Computed values

[r2SCAN+rVV10//rev-vdW-DF2] CH3 adsorbed on Mo(321), 1.11 nm² cell: average E_ads at 10.8 adsorbates/nm², negative for exothermic adsorption = -2.13 eV
[optB88-vdW//rev-vdW-DF2] an adlayer of CO on Al/Co-terminated CoAl(110), 0.91 nm² cell (remark: not checked against measurements; at best metastable in rev-vdW-DF2; a forced packing, past saturation; lies above a mixture of thinner and denser layers in rev-vdW-DF2): average E_ads at 14.3 adsorbates/nm², negative for exothermic adsorption = -1.10 eV